compound	space group	method	average volume per atom [Å³ per atom]
In₂TeS₄	P4₂/mcm	DFT-r2SCAN	28.6
Sr₁₅Cu₈PdO₂₄	C2	DFT-HSE06	14.3
Cr₃Ni₁₂Zn	P4/mmm	DFT-PBEsol	10.7
BiInSe₃	R3m	r2SCAN+rVV10	27.2
Ir₂MnSi	I4/mmm	DFT-r2SCAN	13.4
Li₃Ni₄CoO₈	C2/m	DFT-r2SCAN	8.4
Cr₃MnGa₂	P4/mmm	DFT-r2SCAN	14.0
Na3PdAs3	C2/m	DFT-r2SCAN	21.1